DFT results

According to PBEsol ΔSCF on HSE06 geometries, an Al atom (bonded to 1 O at 1.79 Å, 1 C at 1.99 Å and 2 Al at 2.57 to 2.59 Å; 1.2 Å from the defect's centre; 1.2 Å into the amorphous Al2O3 from the interface at the C face (000-1) of 4H-SiC) at an O vacancy (charge -1; spin moment 1 μB; 1.8 Å into the amorphous Al2O3 from the interface at the C face (000-1) of 4H-SiC) in a stack of Al2O3 on 4H-SiC(0001) (remark: atoms' shifts narrowly missed their lab check; one small model of the interface; the frozen core made Al's shifts 12% off in test molecules) has an initial-state Al 2p binding energy shift relative to the same atom in the defect-free structure of -1.13 eV and a final-state (screening) contribution to the Al 2p binding energy shift relative to the same atom in the defect-free structure of -0.62 eV.